compound; case; theory; remark; out-of-plane IR intensity per cell [km/mol]
hydrogen-terminated silicon (100)-(2×1) with one hydrogen atom at each end of every dimer; "band of the C-C stretch of CH3 bonded to C (the lower in wavenumber of 2 such; 2 modes per cell) at the reacting site after the step Si-H* + Ir(acac)3 → Si-Ir(acac)2* + Hacac, slab model with a cell area of 1.2 nm²"; PBEsol; "not checked against measurements; the product may have lower forms"; 0.8
α-cristobalite SiO2(101) with 4.9 single silanols per nm²; "band of the rock of CH3 bonded to Si (mixed with the antisymmetric Si-C stretch of CH3 bonded to Si; the 3rd highest in wavenumber of 3 such; 2 modes per cell) at the reacting site before the step O-SiMe3* + SiCl4 → O-SiCl3* + SiMe3Cl (earlier: SiMe3(NMe2) binds at O-H and loses NMe2 as HNMe2), 1.6 nm² cell"; r2SCAN+rVV10; "not checked against measurements; less sure, as it couples to atoms that were held"; 0.1